Task: estimate the WC result for Y2AlInN4 [Pmm2] (remark: doubtful: the cell and its end members may not have kept one structure).
Answer: energy relative to the composition-weighted average of Y3InN4 and Al3InN4 in their Pmmm forms 91.21 meV/atom